Simulation summary

Crystal & Symmetry & Case & Theory & Remark & Result \\
\hline
Ca4MnO5 & I4/m & - & r²SCAN+U, with HSE06's ε∞ & - & ε(0) 38 \\
Cr8O21 & P-1 & - & r²SCAN & - & theoretical density 3.09 g/cm³; energy relative to competing phases 25 meV per atom; atomization energy per atom 4.84 eV atom⁻¹ \\
Mo5Ge3 (110) & I4/mcm & - & r²SCAN & - & surface energy γ 1.7 J/m^2 \\
Zn2PbGeAs4 & I-4 & - & Boltzmann equation in r²SCAN & without scattering by electrons & κ_ph anisotropy ratio (max/min, 300 K, r2SCAN-BTE) 1.11; r2SCAN BTE phonon thermal conductivity κ_ph in the direction of poorest heat conduction at 300 K 8.92 W/(m·K); directionally averaged lattice thermal conductivity κ_L at 300 K from the r2SCAN phonon BTE 9.56 W/(m·K) \\
LiNi2O4 & Imma & - & Boltzmann equation in r²SCAN+U & without scattering by spins & κ_lat anisotropy ratio (max/min) at 300 K from BTE calculations using r2SCAN with a Hubbard U correction 1.27; lowest directional κ_L at 300 K (r2SCAN+U, phonon BTE) 23.03 W/(m·K); κ_l,avg (300 K, phonon BTE, r2SCAN+U) 25.09 W/(m·K); average lattice thermal conductivity at 300 K for a grain size of 20 nm (r2SCAN+U) 6.93 W/(m·K) \\
inverse trirutile Cr2WO6 & - & - & r²SCAN+U+rVV10 & - & bulk modulus K 239 GPa \\
Pb2PtO4 & P4_2/mbc & temperature: 300 & HSE & - & lattice thermal conductivity along the c axis at 300 K (BTE, HSE06) 6.20 W/(m·K) \\
YCuAl & P-62m & - & r²SCAN & - & theoretical E_gap 0.0 eV \\
CrSi2-type TaGe2 & - & - & r²SCAN & - & α²F-weighted log-average phonon energy from r2SCAN 16.1 meV; r2SCAN London penetration depth λ_L in the clean limit 65 nm; ξ_0 (clean limit, r2SCAN) 133 nm; relative width of the superconducting gap distribution on the Fermi surface (r2SCAN functional) 26 %; r2SCAN product λ⟨ω²⟩ of EPC constant and mean square phonon frequency 201 meV² \\
Ga2BiP & I-42d & - & r²SCAN+rVV10 & - & largest principal value of the r2SCAN BTE lattice thermal conductivity tensor at 300 K 13.12 W/(m·K) \\
SnO(SeO4) & C2/c & gap: G0W0 & the Bethe-Salpeter equation (on r²SCAN's bands) & - & S_1 exciton binding energy (BSE) 0.578 eV; energy separation from S_1 to the first bright excitonic state 356 meV; offset above S_1 of the lowest singlet exciton that is not optically dark 356 meV; total oscillator strength f_tot of the first bright exciton 0.64 per nm³; lowest bright exciton oscillator strength for optimally polarised light 1.9 per nm³; ΔE_ST 157.0 meV \\
TbCu4In & F-43m & - & r²SCAN & - & volume 15 Å^3/atom \\
La2Pd2Al (211) & Immm & - & r²SCAN & - & workfunction 3.2 eV \\
HfMoTc & Cmcm & - & r²SCAN+rVV10 & - & net spin moment 0.0 μ_B/atom \\
Cu2ZnGeTe2S2 & C2 & - & HSE & - & HSE06 lattice thermal conductivity in the a direction at 300 K from the phonon BTE 5.26 W/(m·K); κ_L along b at 300 K (BTE, HSE06) 5.39 W/(m·K); lattice thermal conductivity along the c axis at 300 K (BTE, HSE06) 5.53 W/(m·K); phonon mean free path at 50% cumulative lattice thermal conductivity at 300 K (BTE, HSE06) 102.1 nm; HSE06-BTE average κ_lat at 300 K with no isotope scattering 5.37 W/(m·K); Γ_4ph/Γ_total of heat-carrying phonons (HSE06, 300 K) 12.6 % \\
melilite-type Na2LiBe2F7 (001) & - & - & r²SCAN & - & surface energy γ 0.5 J/m^2 \\